| Crystal | System | Theory | Remark | Result |
|---|---|---|---|---|
| gaseous SiFClI2 | name: chlorofluorodiiodosilane | r²SCAN-D4//ωB97X-D3(BJ) | - | IP_ad 9.43 eV |
| gaseous AlF2 | name: aluminium difluoride | B2GP-PLYP-D3(BJ)//ωB97X-D3(BJ) | - | IP_ad 8.67 eV |
| gaseous MnF4 | name: manganese tetrafluoride | CCSD(T)//ωB97X-D3(BJ) | not checked against measurements; a large triples correction | IP_ad 11.94 eV; E(neutral) − E(anion) with both at the neutral equilibrium geometry 4.04 eV; adiabatic electron affinity (EA_a) 5.24 eV |
| gaseous SnF3(NCMe) | name: (acetonitrile)trifluorotin | ωB97M-V//ωB97X-D3(BJ) | not checked against measurements | IP_ad 7.38 eV |
| gaseous H2S | name: hydrogen sulfide | ωB97M-V//ωB97X-D3(BJ) | not checked against measurements | IP_ad 10.38 eV |
| gaseous PH2Et | name: ethylphosphine | r²SCAN-D4//ωB97X-D3(BJ) | not checked against measurements | IP_ad 8.59 eV |
| gaseous SBr | name: sulfur monobromide | ωB97M-V//ωB97X-D3(BJ) | - | IP_ad 9.38 eV |
| gaseous CH3OCH2C(CH3)OH | - | ωB97M-V//ωB97X-D3(BJ) | not checked against measurements | IP_ad 5.85 eV |
| gaseous CF3CF2C(O)C(CF3)2 | - | ωB97M-V//ωB97X-D3(BJ) | not checked against measurements | adiabatic ionization potential with rearrangement of the cation 8.04 eV |
| gaseous GeFI | name: fluoroiodogermylene | B2GP-PLYP-D3(BJ)//ωB97X-D3(BJ) | not checked against measurements | IP_ad 9.34 eV; adiabatic electron affinity (EA_a) 1.38 eV |
| gaseous GeClBr | name: bromochlorogermylene | ωB97M-V//ωB97X-D3(BJ) | not checked against measurements | IP_ad 9.86 eV; E(neutral) − E(anion) with both at the neutral equilibrium geometry 1.25 eV; adiabatic electron affinity (EA_a) 1.52 eV; anion vertical electron detachment energy (VEDE) 1.72 eV |
| gaseous CoF2Cl | name: chlorodifluorocobalt | ωB97M-V//ωB97X-D3(BJ) | not checked against measurements; a ground state's spin is unsure | IP_ad 11.90 eV |
| gaseous Ta(NH2)2 | name: diamidotantalum | B2GP-PLYP-D3(BJ)//ωB97X-D3(BJ) | not checked against measurements; a ground state's spin is unsure | IP_ad 6.39 eV |
| gaseous ZrCl4 | name: zirconium tetrachloride | r²SCAN-D4//ωB97X-D3(BJ) | not checked against measurements | IP_ad 11.08 eV; E(neutral) − E(anion) with both at the neutral equilibrium geometry 0.89 eV; adiabatic electron affinity (EA_a) 1.51 eV; anion vertical electron detachment energy (VEDE) 2.10 eV |
| gaseous FeCl2(CO)2 | name: dicarbonyldichloroiron | PBE0-D3(BJ)//ωB97X-D3(BJ) | not checked against measurements; a ground state's spin is unsure | IP_ad 8.97 eV |
| gaseous AsH2(NEtMe) | name: (ethylmethylamino)arsine | ωB97M-V//ωB97X-D3(BJ) | not checked against measurements; the ion is at best metastable | IP_ad 7.65 eV; adiabatic electron affinity (EA_a) -0.69 eV; anion vertical electron detachment energy (VEDE) 0.84 eV |
| gaseous CHClBr2 | name: dibromochloromethane | CCSD(T)//ωB97X-D3(BJ) | not checked against measurements | adiabatic ionization potential with rearrangement of the cation 10.24 eV; adiabatic electron affinity (anion is a weakly bound complex of fragments) 1.27 eV; vertical detachment energy (VDE) of the anion as a loosely bound fragment complex 3.82 eV |
| gaseous GaH2(NHtBu) | name: (tert-butylamido)dihydridogallium | CCSD(T)//ωB97X-D3(BJ) | not checked against measurements | IP_ad 8.25 eV |
| gaseous n-C3F7OCF=CF2 | name: perfluoro(propyl vinyl ether) | r²SCAN-D4//ωB97X-D3(BJ) | - | IP_ad 9.10 eV |
| gaseous GeCl2(OPh) | name: dichloro(phenoxo)germanium | ωB97M-V//ωB97X-D3(BJ) | not checked against measurements | IP_ad 7.99 eV |
| gaseous BClBr2 | name: dibromochloroborane | r²SCAN-D4//ωB97X-D3(BJ) | - | IP_ad 10.21 eV |
| gaseous IrF3Cl | name: chlorotrifluoroiridium | CCSD(T)//ωB97X-D3(BJ) | not checked against measurements; a ground state's spin is unsure | IP_ad 11.45 eV |